Ti<sub>3</sub>TaIn<sub>2</sub> (space group P4/mmm), Hf<sub>Ta</sub> defect, 1 out of 4 | HSE | substitution energy: 0.62 eV